Calculated properties

* Co2Rh3Ca2B4 in Fmmm: r2SCAN+rVV10 DOS within ~0.4 eV of EF 0.327 states/eV per atom
* ordered Sn0.25Ge0.75 in R3m, +1% (0001) biaxial strain: DFT-r2SCAN lattice constant a 4.221 Å, lattice constant c 20.42 Å, crystal density 5.322 g/cm³, average nearest-neighbor distance ⟨dNN⟩ 2.520 Å, minimum first-shell distance around Sn 2.611 Å, longest Sn–neighbour distance in the first coordination sphere 2.656 Å